Simulation summary

According to PBEsol, NbV₄C₄ (I4/m, tetragonal) has a DOS within ~0.2 eV of EF of 0.693 states/eV per atom.

According to vdW-DF-C09, SnWS4 (P1) has an atomic volume of 20.2 Å³/atom.

According to rVV10, Pt₂WS₆ (C2/m, monoclinic) has a formation enthalpy of -0.39 eV per atom.

According to r²SCAN, PbMg₂GeAs₄ (I4̄, tetragonal) has an atomic volume of 26.9 Å³/atom.

At the PBEsol level, NaLa2RbTe4 (P2/m) (remark: without LO-TO splitting) shows a highest-frequency Γ mode without LO–TO splitting of 152 1/cm.

At the r²SCAN level, In₃SbTe₂ (IST) (C2/m, monoclinic) shows a calculated bandgap of 0.00 eV.

At the PBEsol level, Ca6SeSTe4 (C2/m) shows a bulk modulus K of 45 GPa.

According to r²SCAN, Zn2ScPd2 (C2/m) (on the lattice of Mg2ScPd2) has a calculated bandgap of 0.00 eV.

At the r2SCAN+rVV10 level, Sn₃Nb₄Sc₄Ge (I4mm, tetragonal) shows a calculated bandgap of 0.00 eV.

At the PET-MAD-S 1.6 (machine-learned potential) level, AuZrGe₂ (P4/mmm, tetragonal) shows a Hill shear modulus of 34.16 GPa, an isotropic Young's modulus in the Voigt–Reuss–Hill (VRH) scheme of 93.68 GPa, a C11 of 156.3 GPa, a C12 of 136.4 GPa, a C13 of 82.77 GPa and a C33 of 178.7 GPa.

At the PBEsol level, ZnCsSb (P6̄m2, hexagonal) shows a calculated bandgap of 0.47 eV.

According to HSE06, In₄Al₂AsBi₅ (P3m1, trigonal) has a formation enthalpy of -0.08 eV per atom.

According to SevenNet-0 (machine-learned potential), delafossite copper indium oxide (R3̄m, rhombohedral) has a minimum optical phonon frequency ω_min at the Γ point (imaginary modes negative) of 109.9 1/cm.

At the HSE06 level, beta-lutetium pyrosilicate shows a formation enthalpy of -3.36 eV per atom.

At the HSE06 level, ZnBeGe₂As₄ (I4̄, tetragonal) (-0.5% uniaxial strain parallel to [110]) shows a calculated bandgap of 1.26 eV.

According to PBEsol, AlNi₂Mg (P4/mmm, tetragonal) has a minimum optical phonon frequency ω_min at the Γ point (imaginary modes negative) of 171.1 1/cm, a phonon-limited in-plane resistivity ρab at 300 K of 6.241 μΩ·cm, a c-axis resistivity due to electron-phonon scattering at 300 K of 6.527 μΩ·cm, an EPC constant λ of 0.219 and an electronic mean free path ℓ at 300 K of 15.83 nm.